Simulation summary

According to DFT-PBEsol, chalcopyrite-type BeSiP$_2$ has a formation energy of -0.4 eV per atom. According to DFT-PBEsol, trigonal CaRhO$_6$Br [P312] (remark: doubtful) has an electron effective mass of 1.69 electron masses. At the DFT-r2SCAN level, monoclinic ordered Ga$_{0.8}$Al$_{0.2}$P$_{0.4}$Sb$_{0.6}$ [Cm] shows a lattice constant a of 13.70 Å, a lattice constant b of 4.149 Å, a lattice constant c of 10.17 Å, a density of 4.842 g/cm³, a mean distance to the nearest neighbour of 2.483 Å and a β of the conventional cell of 119.5 °. At the DFT-HSE06 level, trigonal TaZr$_2$W$_3$C$_3$ [P3m1] (remark: doubtful: it includes the strain energy of another functional's geometry) shows a formation energy of -0.4 eV per atom.